Simulation summary

triclinic AgRu2P4O14 [P-1, #2], 600 K; r2SCAN; ω at 50% κph accumulation 119 cm^-1; ω at 90% κph accumulation 351 cm^-1
wurtzstannite copper cadmium germanium sulfide; r2SCAN with spin–orbit coupling (remark: The undoped crystal's own electrons and holes change the coefficient by 10 μV/K or more up to 10¹⁹ per cm³ at 900 K, and the second set's often at heavier doping and lower temperature too. Those values hang on the gap, and on giving electrons and holes the same relaxation time. r2SCAN usually makes a gap too narrow. HSE06 gives these bands a gap of 1.67 eV); intrinsic electrical conductivity divided by the relaxation time at 600 K 0.0019 ×10¹⁸ per Ω m s; intrinsic electrical conductivity divided by the relaxation time at 900 K 0.049 ×10¹⁸ per Ω m s
monoclinic CoCuSrF6 [C2, #5]; r2SCAN+U and HSE06; ion-clamped dielectric constant 2.17; ionic dielectric constant ε_ion 4.55; index of refraction 1.47; refractive index anisotropy (Δn) 0.047; below-gap reflectance 0.037; high-frequency polarizability α∞ 8.59 Å³ per formula unit
monoclinic CuH10C10P2O2I [C2, #5]; r2SCAN and r2SCAN+rVV10; max. EO coefficient rij 1.69 pm/V; (n³r)_max 11.6 pm/V; maximum n³r/ε with ε along the applied field 2.88 pm/V
rhombohedral TbNaSe2 [R-3m, #166], 600 K; r2SCAN+rVV10; κ_lat 1.8 W/(m K); kL (no isotope scattering) 1.8 W/(m K); lattice thermal conductivity at a grain size of 100 nm 1.6 W/(m K); lattice contribution to the thermal diffusivity 1.1 mm²/s; volumetric specific heat at constant volume 1.62 MJ/(m³ K); anharmonic linewidth/frequency (heat-capacity-weighted, %) 4.6
cubic Co (cobalt) [P4_132, #213]; PBEsol; current-weighted electron mean free path at 300 K 41 nm; spin polarisation of the current towards the majority spin 98 %
half-Heusler lithium zinc nitride, p-type conduction; HSE06 with spin–orbit coupling; 600 K Seebeck coefficient when doped to 1e+18 carriers per cubic centimeter 698 uV/K; 600 K Seebeck coefficient when doped to 1e+19 carriers per cubic centimeter 500 uV/K; 600 K Seebeck coefficient when doped to 1e+20 carriers per cubic centimeter 304 uV/K; 600 K Seebeck coefficient when doped to 1e+21 carriers per cubic centimeter 128 uV/K
orthorhombic CaGa2O4 (calcium gallate) [Pna2_1, #33]; r2SCAN; phonon frequency ω of the mode with the highest Raman intensity 542 cm^-1; percentage of the total Raman spectral area in the strongest line 14; scattering efficiency of the strongest Raman line 32 ×10⁻⁹ per cm per sr; Raman efficiency (total) 230 ×10⁻⁹ per cm per sr; directionally averaged high-frequency permittivity 3.29
orthorhombic TcP3 [Pnma, #62], p-type conduction; HSE06 with spin–orbit coupling; 900 K Seebeck coefficient when doped to 1e+18 carriers per cubic centimeter 255 uV/K; 900 K Seebeck coefficient when doped to 1e+19 carriers per cubic centimeter 506 uV/K; 900 K Seebeck coefficient when doped to 1e+20 carriers per cubic centimeter 325 uV/K; 900 K Seebeck coefficient when doped to 1e+21 carriers per cubic centimeter 152 uV/K
rhombohedral SnFeCo2O6 [R3, #146], 600 K; r2SCAN+U; 50% quantile of the κL-weighted phonon frequency distribution for a 100 nm grain size 96 cm^-1; 90% quantile of the κL-weighted phonon frequency distribution for a 100 nm grain size 215 cm^-1
triclinic CdC7H2O6·3H2O [P1, #1]; r2SCAN; maximum longitudinal piezoelectric coefficient e33* 0.44 C/m²; maximum longitudinal piezoelectric coefficient d33* 16.5 pC/N; largest shear component of the piezoelectric strain tensor 30.8 pC/N; magnitude of the piezoelectric charge constant under hydrostatic pressure 6.1 pC/N; largest longitudinal piezoelectric voltage constant 341 mV m/N; (k_t²)_max 6.4 %
La2PtO4 [Cmce], at 300 K; r2SCAN; lattice thermal conductivity along the a axis 3.6 W/(m K); lattice thermal conductivity along the b axis 9.7 W/(m K); c-axis lattice thermal conductivity 11 W/(m K)
matlockite-type calcium hydride bromide, 600 K; r2SCAN+rVV10; median speed of heat-carrying phonons along the highest-κ direction 2.0 km s⁻¹; median phonon lifetime (heat-carrying modes, κ_max direction) 2.8 ps
perovskite cesium cadmium fluoride, 300 K; r2SCAN; median MFP of heat-carrying phonons 4.5 nm; median group velocity of heat-carrying phonons 2.1 km s⁻¹; median relaxation time τ of the heat carriers 2.8 ps
monoclinic MgY2Te4 [C2/m, #12], 600 K; r2SCAN+rVV10; force from third-order IFCs as % of that from second-order IFCs at classical thermal displacements 29; four-phonon scattering as a percentage of all scattering of heat-carrying phonons 11; off-diagonal contribution to lattice thermal conductivity in percent 12
monoclinic Cd2P3I [C2/c, #15]; r2SCAN; ion-clamped dielectric constant 9.21; ionic dielectric constant ε_ion 7.41; index of refraction 3.03; refractive index anisotropy (Δn) 0.015; below-gap reflectance 0.254; high-frequency polarizability α∞ 25.4 Å³ per formula unit
trigonal SrCl2·6H2O [P321, #150], p-type conduction; HSE06 with spin–orbit coupling; 300 K Seebeck coefficient when doped to 1e+18 carriers per cubic centimeter 695 uV/K; 300 K Seebeck coefficient when doped to 1e+19 carriers per cubic centimeter 497 uV/K; 300 K Seebeck coefficient when doped to 1e+20 carriers per cubic centimeter 301 uV/K; 300 K Seebeck coefficient when doped to 1e+21 carriers per cubic centimeter 122 uV/K
VCo2Ni [R-3m]; r2SCAN; average on-site IFC (V) 160 N/m; average on-site IFC (Co) 189 N/m; average on-site IFC (Ni) 161 N/m
laitakarite (Bi4Se3) [R-3m]; r2SCAN+rVV10; frequency-pressure slope of the highest phonon mode 1.6 cm-1/GPa; γi of the highest-frequency mode 0.30; minimum mode Grüneisen parameter for frequencies at or above 50 cm-1 0.2; B 35 GPa
monoclinic ordered CuIn0.5Ga0.5TeSe [C2, #5]; HSE06 with spin–orbit coupling; intrinsic conductivity normalised by the scattering time τ along the axis of highest σ at 600 K 0.00079 ×10¹⁸ per Ω m s; intrinsic conductivity normalised by the scattering time τ along the axis of highest σ at 900 K 0.023 ×10¹⁸ per Ω m s; σ/τ (no doping, second principal direction, T = 600 K) 0.00063 ×10¹⁸ per Ω m s; σ/τ (no doping, second principal direction, T = 900 K) 0.019 ×10¹⁸ per Ω m s; smallest eigenvalue of the σ/τ tensor at zero doping and 600 K 0.00062 ×10¹⁸ per Ω m s; smallest eigenvalue of the σ/τ tensor at zero doping and 900 K 0.019 ×10¹⁸ per Ω m s
Ba2Cd2As3 [C2/m], at 300 K; r2SCAN+rVV10; lattice thermal conductivity along the a axis 1.6 W/(m K); lattice thermal conductivity along the b axis 2.2 W/(m K); c-axis lattice thermal conductivity 1.7 W/(m K)
tetragonal Sn2CdBeAs4 [I-4, #82], n-type conduction; r2SCAN with spin–orbit coupling (remark: The undoped crystal's own electrons and holes change the coefficient by 10 μV/K or more up to 10¹⁸ per cm³ at 900 K, and the second set's often at heavier doping and lower temperature too. Those values hang on the gap, and on giving electrons and holes the same relaxation time. r2SCAN usually makes a gap too narrow. HSE06 gives these bands a gap of 0.77 eV); maximum power factor per unit relaxation time (PF/τ) at 300 K 3.9 ×10¹⁰ W/(m K² s); maximum power factor per unit relaxation time (PF/τ) at 600 K 16 ×10¹⁰ W/(m K² s); maximum power factor per unit relaxation time (PF/τ) at 900 K 38 ×10¹⁰ W/(m K² s)
orthorhombic AlGaS3 [Cmc2_1, #36], 600 K; r2SCAN+rVV10; 50% quantile of the κL-weighted phonon frequency distribution for a 100 nm grain size 82 cm^-1; 90% quantile of the κL-weighted phonon frequency distribution for a 100 nm grain size 175 cm^-1
orthorhombic MgSrBaSb2 [Cmc2_1, #36], 300 K; r2SCAN+rVV10; κ_lat 2.0 W/(m K); kL (no isotope scattering) 2.0 W/(m K); lattice thermal conductivity at a grain size of 100 nm 1.4 W/(m K); lattice contribution to the thermal diffusivity 1.7 mm²/s; volumetric specific heat at constant volume 1.13 MJ/(m³ K); anharmonic linewidth/frequency (heat-capacity-weighted, %) 1.4